DFT results

[PBEsol] RuAl2 (space group I4/mmm), neutral Al-on-Ru antisite, under -0.5% of biaxial strain in the (001) plane, 27-atom cell: average outward movement of the atoms coordinating the defect site = 0.024 Å, maximum host-atom displacement = 0.052 Å
[r²SCAN] A15 IrTi₃ (space group Pm3̄n), neutral iridium antisite on the titanium site, 32-atom cell: average outward movement of the atoms coordinating the defect site = -0.022 Å, maximum host-atom displacement = 0.045 Å
[PBE] Hg₃Mg₂STe₄ (space group Cm), neutral magnesium vacancy defect (next to 4 Te), 30-atom cell: average outward movement of the atoms coordinating the defect site = -0.251 Å, maximum host-atom displacement = 0.364 Å
[PBE] zinc metastannate (ZnSnO₃) (space group R32), neutral oxygen vacancy defect (site 2 of 2), 40-atom cell: average outward movement of the atoms coordinating the defect site = 0.018 Å, maximum host-atom displacement = 0.253 Å
[r²SCAN] spinel magnesium chromite, neutral magnesium vacancy defect, 28-atom cell (remark: not the ground state): average outward movement of the atoms coordinating the defect site = 0.135 Å, maximum host-atom displacement = 0.135 Å
[r²SCAN] CNbV (space group P3m1), neutral vanadium vacancy defect, 27-atom cell: average outward movement of the atoms coordinating the defect site = 0.082 Å, maximum host-atom displacement = 0.085 Å
[PBE] AlCu₂O₄Sc (space group P2/m), neutral copper antisite on the scandium site, 32-atom cell: average outward movement of the atoms coordinating the defect site = -0.007 Å, maximum host-atom displacement = 0.071 Å
[PBE] zincblende GeSn, neutral tin vacancy defect, 32-atom cell: average outward movement of the atoms coordinating the defect site = -0.512 Å, maximum host-atom displacement = 0.512 Å